the reaction CH3OH* → CH3* + OH* on Ru(0001) precovered with 5.9 O per nm² (1.02 nm² cell) was studied in r2SCAN+rVV10//rev-vdW-DF2 (remark: not checked against measurements), where its energy change of the surface reaction, each species adsorbed on its own equals 0.02 eV.